Computed values

vdW-DF-C09 run on Cu4CrSe4 (I-42m), W substituting for Cr, 1 in 4 finished: mean density of states in a window of roughly ±0.4 eV centred on E_F = 0.429 states/eV per atom, DOS spin polarization near E_F = 81.03 %, M_tot per cell = 7.998 μ_B, maximum atom-resolved spin moment = 2.734 μ_B
DFT-PBEsol run on rhombohedral Ca₂IrRh₃ (R3̄m), neutral missing Ir atom, 24 atoms per supercell (remark: doubtful: the average over energy may be far from the value at the Fermi level itself, and can even change the other way) finished: mean density of states in a window of roughly ±0.4 eV centred on E_F = 1.021 states/eV per atom
DFT (LDA) run on rhombohedral TiTa₂Nb₃C₃ (R3) finished: mean density of states in a window of roughly ±0.4 eV centred on E_F = 0.582 states/eV per atom
DFT (LDA) run on cubic Sc₆Ga₂O (Fm3̄m), neutral Sc antisite on the Ga site, 36 atoms per supercell finished: mean density of states in a window of roughly ±0.4 eV centred on E_F = 0.976 states/eV per atom
r2SCAN+SOC run on cubic TiRh₃ (Pm3̄m), Cu substituting for Rh, 8.33% Cu-doped finished: mean density of states in a window of roughly ±0.4 eV centred on E_F = 0.795 states/eV per atom
DFT-r2SCAN run on tetragonal HfZrIr₄Zn₂ (P4/mmm), neutral Hf antisite on the Zr site, 32 atoms per supercell (remark: doubtful) finished: mean density of states in a window of roughly ±0.4 eV centred on E_F = 0.166 states/eV per atom
rVV10 run on trigonal Hf₂Zr₂NbS₁₀ (P3m1), neutral missing Hf atom (site 2 of 2), 45 atoms per supercell (remark: doubtful: the cells may differ in a second way, such as a distortion that only some of them made, so their differences needn't come from the stated change) finished: mean density of states in a window of roughly ±0.4 eV centred on E_F = 0.175 states/eV per atom
DFT-HSE06 run on triclinic Sr₂Pt₂Sn (P1̄), Zr substituting for Sr, site fraction 1/12 finished: mean density of states in a window of roughly ±0.4 eV centred on E_F = 0.416 states/eV per atom